DFT results

r²SCAN run on MgCoNi in Amm2 finished: atomic volume = 13 A^3/atom
r²SCAN run on rhombohedral Ba2SrTeO6 in R-3 (remark: without LO-TO splitting) finished: highest optical phonon frequency at Γ = 727 cm-1
an optimally tuned hybrid (PBE-based, with a spin-orbit correction) run on ZrGe2O6 in P-31m finished: offset of the lowest direct gap above the band gap, calculated with the optimally tuned hybrid = 0.18 eV
r²SCAN run on tetragonal Cu2HgO4 in I4_1/a finished: bulk modulus B = 142 GPa